Calculated properties

Q: What does rev-vdW-DF2 give for In2Ga4TeS3Se2 [Cm]?
A: The energy of mixing ΔE$_{mix}$ (reference states: InGa$_2$Te$_2$Se and InGa$_2$S$_2$Se, both in space group Cm) is 10.10 meV per atom.